r2SCAN+rVV10 gives Be2CuPt [P4/mmm, tetragonal] a volume of 10.5 Å³/atom. r2SCAN+rVV10 gives BaH8Mg2Rh [R-3m, rhombohedral] a volume of 10.6 Å³/atom. r2SCAN+rVV10 predicts that Br3Ge2La3 [C2/m, monoclinic] has a volume of 29.8 Å³/atom. r2SCAN meta-GGA gives RhSbTe [P213, cubic] a volume of 22.4 Å³/atom.